Formula; Space group; Case; Functional; Remark; Result
Ni(PF3)3 adsorbed on Ni/Si-terminated NiSi(111); -; -; rev-vdW-DF2; -; "Bader charge on the adsorbate (net) -0.23 e; adsorption-induced work function shift Δφ for a surface area of 1.54 nm² per adsorbate 0.19 eV; highest harmonic vibrational frequency of the adsorbate 849 cm-1"
gas-phase reaction Ni(CH2CHCH2)2 → Ni(CH2CHCH2) + CH2CHCH2; -; -; a collision-limit estimate on ωB97M-V//PBE0-D3(BJ) with Lindemann falloff; "not checked against measurements; unsure, as CCSD(T) disagrees"; lg(k_upper / s⁻¹) at 300 °C, 100 Pa of N₂ -8.8
a-InGaO (In:Ga = 3:1); -; "In atom (bonded to 5 O; to 6 O without the defect; 3.64 Å from the defect) at an O vacancy holding one H (charge +1; as H on metal; the missing O was bonded to 2 In and 1 Ga; nearest metals Ga at 1.8 Å, In at 2.6 Å, In at 2.6 Å, Ga at 2.9 Å and In at 3.6 Å)"; LAK on r2SCAN geometries; "such values missed their lab check, which had only other elements; a learned potential made the glass; the sign means little, as η is near 1"; ¹¹⁵In quadrupolar coupling constant C_Q 283 MHz
α-cristobalite SiO₂(101) with 4.9 Q³ silanols/nm²; -; "Ru atom (in HRu; bonded to H, and to 3 O of the surface) of the adsorbed product of the step O-Ru(C5H5)* + H2 → O-RuH* + CpH (earlier: RuCp2 binds at O-H and loses Cp as CpH), adsorbed at a surface density of 0.61 × 10¹⁴ per cm²"; r2SCAN on r2SCAN+rVV10 geometries; the product may have lower forms; "ground-state q_Bader(Ru) 0.77 e; Ru Bader charge (core-hole state, incl. hole charge) 0.83 e; m_spin at the Ru site (ground state) 1.79 Bohr magnetons; Ru local magnetic moment (spin part, with core hole) 1.42 Bohr magnetons; adsorbate Bader electron gain in the core-hole state (overstates charge transfer) 0.63"
otherwise H-passivated Si(001)-2×1 surface with non-rebonded SB steps; -; reaction BCl3(g) → BCl2* + Cl* (dissociative adsorption) at two neighbouring atoms of a step's edge (bare Si and bare Si), lateral cell area of 4.73 nm²; HSE06-D3(BJ)//r2SCAN+rVV10; not checked against measurements; "adsorption energy before reaction (negative if bound) -0.84 eV; product energy referenced to the separated reactants -2.52 eV"
gas-phase dissociation AlH(tBu)⁺ → Al(tBu) + H⁺; -; -; ωB97M-V//ωB97X-D3(BJ); not checked against measurements; dissociation energy D_0 9.07 eV
tetragonal PbTiO₃; -; point defect Hf_Pb; r²SCAN; the spin is unsure; "unpaired electron count at charge +2 0.0; unpaired electron count at charge +1 1"
oxygen diffusion from below toward the Rh(111) surface; -; 1.8 O/nm², subsurface (≤ 2.15 Å deep) → surface, most stable site of each; BEEF-vdW on rescaled rev-vdW-DF2 geometries; -; effective barrier for the overall process, ZPE not included 0.41 eV
gas-phase reaction LiEt → LiH + C2H4; -; -; r2SCAN-D4//PBE0-D3(BJ); not checked against measurements; ΔH_298K for the reaction 86.4 kJ mol⁻¹
amorphous InGaZnO₄ with one added La atom; -; +3 charge state, average over supercells; r²SCAN; "not checked against measurements; a learned potential made the glass; a lower path may be missing"; E_m for migration 10 Å away from the lowest-energy site 3.76 eV
aqueous [Y(C6H4O2)(H2O)7]⁺; -; "capped square antiprismatic, singlet, ligand bound by 2 phenolic O; ligand, in any protonation state: catecholate"; B3LYP-D4/C-PCM with no outer waters; -; "shortest bond length from Y to the ligand's phenolic O 2.292 Å; longest bond length from Y to the ligand's phenolic O 2.298 Å; r_min(Y–O_water) 2.452 Å; longest Y–OH2 bond length 2.584 Å"
dissociative electron attachment to gas-phase AlCl₂(NiPr₂) forming NiPr₂⁻ and AlCl₂; -; -; r2SCAN-D4//ωB97X-D3(BJ); not checked against measurements; thermochemical onset at 0 K 2.96 eV
clean Ru(0001) surface; -; "tricarbonyl(trimethylenemethane)ruthenium adsorbed on a full inhibitor layer of 1-hexyne (bound by BuCCH → C6H9* + ½ H2; 6.3 per nm²), A = 1.57 nm², P = 10 Pa"; transition-state theory on rev-vdW-DF2//r2SCAN+rVV10; "not checked against measurements; with estimated vibrations"; log10 θ_eq of the intact molecule at 250 °C, neglecting reactions -11.5
gas-phase abstraction MoO2(acac)2 + H → MoO2(CH3C(O)CHC(CH2)O)(acac) + H2; -; acac: acetylacetonate; transition-state theory with Eckart tunneling on PW6B95-D3(BJ)//ωB97X-D3(BJ); not checked against measurements; "log₁₀ of the second-order rate constant (cm³ molecule⁻¹ s⁻¹) in the infinite-pressure limit at 100 °C -13.3; log₁₀ of the second-order rate constant (cm³ molecule⁻¹ s⁻¹) in the infinite-pressure limit at 200 °C -12.8; log₁₀ of the second-order rate constant (cm³ molecule⁻¹ s⁻¹) in the infinite-pressure limit at 300 °C -12.5; log₁₀ of the second-order rate constant (cm³ molecule⁻¹ s⁻¹) in the infinite-pressure limit at 400 °C -12.2"
low-density amorphous InGaZnO₄ (5.53 g/cm³); -; "Ga atom (bonded to 4 O; 3.70 Å from the defect) at an O vacancy holding one H (charge -1; as H on metal; the missing O was bonded to 2 In and 1 Zn; nearest metals Zn at 1.7 Å, In at 1.7 Å, In at 2.3 Å, Zn at 3.2 Å and In at 3.3 Å)"; LAK on r2SCAN geometries; "such values missed their lab check; a learned potential made the glass; metals trap two of the electrons, and in HSE06 such forms are almost never as stable as charge +1"; C_Q (e²qQ/h) of ⁷¹Ga -17.6 MHz
C; Fd-3m; Pt on C's site, charge +2, no free-carrier scattering, 1e20 defects/cm³; PBEsol (partly with r2SCAN force constants) + T-matrix and Boltzmann transport; "the same calculation in r2SCAN missed its lab check on dopants that give free carriers; from a small supercell, whose images affect the defect strongly"; "⟨τ_ph-def⁻¹⟩ at 4 THz (mass difference only) 38 ns⁻¹; ⟨τ_ph-def⁻¹⟩ at 6 THz (mass difference only) 1500 ns⁻¹; ⟨τ_ph-def⁻¹⟩ at 8 THz (mass difference only) 190 ns⁻¹; ⟨τ_ph-def⁻¹⟩ at 12 THz (mass difference only) 69 ns⁻¹; ⟨τ_ph-def⁻¹⟩ at 16 THz (mass difference only) 54 ns⁻¹; ⟨τ_ph-def⁻¹⟩ at 24 THz (mass difference only) 80 ns⁻¹"
amorphous HfO₂ surface with an OH density of 6.7 nm⁻²; -; reaction O-H* + Hf(NMe2)4 → O-Hf(NMe2)3* + HNMe2 (first ligand exchange), lateral cell area of 1.19 nm²; rev-vdW-DF2//r2SCAN+rVV10; "not checked against measurements; one patch of a glass that a learned potential made"; "adsorption energy before reaction (negative if bound) -1.83 eV; ΔE_rxn from the separated reactants to the separated products -1.76 eV; reaction energy for the lowest-energy site found, between separated reactants and separated products -2.04 eV; energy change from separated reactants to products still adsorbed on the surface -2.69 eV; desorption energy of the gaseous product 0.94 eV"
gaseous Si(vinyl)⁺; -; singlet, cation of: vinylsilicon; ωB97X-D3(BJ); -; "charge on the Si atom from Hirshfeld population analysis (HPA) 0.70 e; net charge on the vinyl ligand from Hirshfeld population analysis 0.30 e"
H-containing amorphous SiBCN (8 at.% H, simulated as Si₂₈B₂₄N₅₄C₈H₁₀); -; reaction B-N + H2O → B-OH + H-N of one molecule with one B-N bond, at the bond site of the lowest-energy saddle point identified; PBE0-D3(BJ) on r2SCAN+rVV10 geometries; "barely checked against measurements; the glass is a bond-switching model; this glass's gap and easiest reactions may be those of defects; probably about 0.2 eV too low, to judge by coupled cluster on molecules; the attacked bond doesn't fully break; includes the molecule's move from another atom, where it may react more easily"; activation energy relative to the molecule's lowest-energy state next to the bond 0.95 eV
VCl₄; P2₁/c, No. 14; -; rev-vdW-DF2; open d shells are described poorly without a U; closest Cl-V contact 2.137 Å
a Si dangling bond (backed by three O) near the interface of SiO2 on Si0.75Ge0.25(110) strained to Si; -; 4.3 Å into the amorphous SiO2 from interface 2, total charge 0, reaction: Si• + NH3 → Si-NH2 + H; HSE06; "one path at one site in one model; the bonds that change differ from those named; an end point may not be fully relaxed; not checked against measurements"; energy of the transition state with respect to the neutral dangling bond plus free NH₃ 0.46 eV
CH3CH2C(O)CHCHCCHCH adsorbed on Mo(110); -; -; rev-vdW-DF2; -; "Bader charge on the adsorbate (net) -2.29 e; adsorption-induced work function shift Δφ for a surface area of 1.12 nm² per adsorbate -0.62 eV; highest harmonic vibrational frequency of the adsorbate 3020 cm-1"
gas-phase dissociation tBu-amd → (CH3)2CNC(CH3)NC(CH3)3 + CH3; -; parent molecule: the neutral radical of the N,N'-di-tert-butylacetamidinato ligand; PBE0-D3(BJ)//ωB97X-D3(BJ); not checked against measurements; bond strength (BDE, 0 K) 0.79 eV
gaseous W(CO)2; -; name: dicarbonyltungsten; ωB97M-V//ωB97X-D3(BJ); "not checked against measurements; a ground state's spin is unsure"; first adiabatic ionization energy 7.09 eV
free-standing single layer of 1T-HfSe₂ with one adsorbed hydrogen atom; -; -; rev-vdW-DF2; "depends on the cell's size; the same atoms are lower as another defect; one charge is never the lowest in HSE06 (negative U); such values missed their lab check"; "charge-state transition level (-1/0) referenced to the VBM 0.65 eV; charge-state transition level (-1/0) under the CBM -0.08 eV; charge-state transition energy E(0/-1) on the absolute vacuum scale -5.05 eV"
gaseous SbH2(SMe); -; name: dihydrido(methanethiolato)antimony; ωB97M-V without VV10//ωB97X-D3(BJ); not checked against measurements; orientationally averaged static electronic polarizability 11.8 Å3
Σ35 (513)[11-2] symmetric tilt grain boundary in rock-salt MgO; -; -; PBEsol; not checked against measurements; specific grain boundary energy 2.325 J/m^2
one added water molecule (whole or as two hydroxyls) in amorphous In-Zn oxide (In:Zn = 2:1); -; at a site beside a void where it rests at charge 0 as two hydroxyls, with O bonded to In at 2.19 Å, In at 2.22 Å, In at 2.29 Å, and O bonded to In at 2.14 Å, In at 2.22 Å, In at 2.50 Å, Fermi level at the conduction band minimum, against water vapour; r²SCAN; "a learned potential made the glass; not checked against measurements, and a related check on crystals missed; without dispersion; one site in one model"; formation energy at charge 0 -0.94 eV
non-crystalline Si₃N₄ with 4.3 surface NH₂ and 4.3 surface NH per square nanometer; -; bis(cyclopentadienyl)dimethylhafnium adsorbed, slab cell with a surface area of 1.16 nm²; r2SCAN+rVV10; "not checked against measurements; one patch of a glass that a learned potential made; the slab has a lower form"; adsorption energy for molecular (undissociated) adsorption, negative if favorable -0.86 eV
p(2×2)-O/Ir(111) (0.25 ML, fcc hollow); -; C atom (bonded to 3 H and C) of intact adsorbed EtOH, adsorbed at a surface density of 0.98 × 10¹⁴ per cm²; r2SCAN ΔSCF on r2SCAN+rVV10 geometries; -; C 1s core-electron binding energy (CEBE) from E_F on a scale anchored to one measured line 284.37 eV
amorphous Al2O3 with 7.2 OH per nm²; -; reaction O-H* + PH3 → O-PH2* + H2, 1.11 nm² cell, gas at 10 Pa; transition-state theory on r2SCAN+rVV10; "this method missed its lab check on sticking probabilities; includes a surface proton's move; one patch of a glass that a learned potential made; other bonds change too; the slab has a lower form"; "base-10 logarithm of the per-site net rate in s⁻¹ at 150 °C, assuming no competing reactions -21.5; base-10 logarithm of the per-site net rate in s⁻¹ at 250 °C, assuming no competing reactions -17.3; base-10 logarithm of the per-site net rate in s⁻¹ at 350 °C, assuming no competing reactions -14.4; base-10 logarithm of the per-site net rate in s⁻¹ at 450 °C, assuming no competing reactions -12.3"
ion-pair production in the gas phase (e + ZrOI₂ → ZrOI⁺ + I⁻ + e); -; -; B2GP-PLYP-D3(BJ)//ωB97X-D3(BJ); not checked against measurements; thermochemical onset at 0 K 7.84 eV